{"compound": "covellite copper(II) sulphide", "system": "r2SCAN-relaxed structure", "method": "r2SCAN", "Fermi velocity averaged over the Fermi surface [×10⁵ m/s]": 5.26}
{"compound": "Zn-O bond cleavage in Zn(OH)(H2O)2-OZn(OH)(H2O)2 (a cluster model for In, Ga, Zn or Sn oxides such as IGZO or ITO) by H2PO4⁻ in aqueous solution", "system": "plus 3 explicit H2O, etchant conc. 1 M, route beginning with attachment of the incoming group to the metal", "method": "LC-ωPBE-D3(BJ)/SMD//B3LYP-D4", "remark": "this method missed its lab check; no saddle was found, so a constrained structure stands in for it; includes the metal's uptake of water; the metal may hold too few waters; forms with a further bridge, which can be much lower, were left out", "free energy of the second transition state (formation of the Zn–O bond) relative to the isolated reactants at 25 °C [kJ/mol]": -18.8}